crystal  space group  theory  orientationally averaged electronic relative permittivity εr,∞  zero-frequency electronic refractive index (directional average)  birefringence (ne − no)
K₂LiAlH₆  Fm-3m  r²SCAN  3.263  1.806  0.000